First-principles data

DFT (r2SCAN) predicts that triclinic In₂P₂S₂TeSe₅ (P1) has a mean nearest-neighbour distance of Te of 2.455 Å.

DFT (PBEsol) predicts that AgTeS (P1) has a mean nearest-neighbour distance of Te of 2.645 Å.